Calculated properties

DFT-HSE06 gives tetragonal Mo-Cu-Al compound MoCu6Al (P4/mmm) (in the unit cell of MoNi6Al) a calculated band gap of 0.00 eV.